Computed values

Crystal	Space group	Case	Functional	Remark	Result	observed
ZrPtIn	P-62m, No. 189	-	DFT-HSE06	-	density of states within about 0.2 eV of the Fermi energy 0.202 states/eV per atom	-
SrZn2P	I-4m2, No. 119	-	PET-OMat-S (machine-learned potential)	without LO-TO splitting	ω_max(Γ) 248 cm^-1	-
Y2ZnSb4	P-4m2	-	DFT-HSE06	-	E_form -0.8 eV per atom	-
Sn2Bi2TeS4	Cm	-	DFT-r2SCAN	-	mass density 5.724 g/cm3; mean nearest-neighbour distance 2.701 angstrom; a-axis lattice constant 13.63 angstrom; b-axis lattice constant 5.683 angstrom; lattice constant c 9.612 angstrom; angle β between the conventional lattice vectors a and c 134.7 deg	-
stannite copper manganese tin selenide	-	under biaxial strain of +1% in the (001) plane	DFT-r2SCAN	-	min. optical phonon freq. at Γ (imag. as negative) 55.06 cm^-1	-
Ge2Si	Imm2, No. 44	-4.5% [001] uniaxial strain	DFT-r2SCAN	-	atomic volume 21 Å3/atom	-
Li2BaSe2	P-3m1, No. 164	-	r²SCAN+rVV10	-	calculated bandgap energy 2.9 eV	-
MgPb2SnSe2S2	P2/m, No. 10	-	vdW-DF3-opt1	-	atomic volume 25 Å3/atom	-
CsOsF6	R-3m	+3.6% shear strain between [1-100] and [11-20]	DFT-r2SCAN	-	min. optical phonon freq. at Γ (imag. as negative) -38.86 cm^-1	-
SrMg2Zr2O7	Imm2, No. 44	-	DFT-PBEsol	-	min. optical phonon freq. at Γ (imag. as negative) 33.71 cm^-1; average high-frequency dielectric constant 4.291; long-wavelength index of refraction (isotropic average) 2.071	-
BeCd2ZnTe4	R3m	+1% biaxial strain in the (0001) plane	DFT-HSE06	-	calculated lowest direct bandgap 1.895 eV; strain-induced change in total energy 1.514 meV atom⁻¹; half-trace of the in-plane stress tensor (compression negative) 0.789 GPa	-
Mg2Si2PSb3	C2	-	MACE-MPA-0 (machine-learned potential)	-	E_form -0.1 eV per atom	-
RhCuTe4	P2/m, No. 10	-0.8% [100] uniaxial strain	PBEsol+DMFT	-	largest persistent d-electron local moment in the paramagnet 0.035 μ_B; maximum short-time (τ = 0) d-shell moment 1.144 μ_B; mass enhancement m*/m 1.020	-
Mg3Pt2Au	P4/mmm, No. 123	-	DFT-PBEsol	-	density of states within about 0.2 eV of the Fermi energy 0.251 states/eV per atom; Hill-averaged shear modulus G_H 52.24 GPa; Hill-averaged Young's modulus 136.7 GPa; elastic tensor component C11 180.6 GPa; elastic tensor component C12 79.59 GPa; elastic tensor component C13 101.7 GPa	-
TaNbV3Al	R3m, No. 160	-	HISS	-	calculated bandgap energy 0.0 eV	-
C49 TiSi2	Cmcm	+2% biaxial strain in the (100) plane	AM05	-	calculated bandgap energy 0.0 eV	unstrained TiSi2 (C49, Cmcm): band gap 0 eV (metallic, no gap)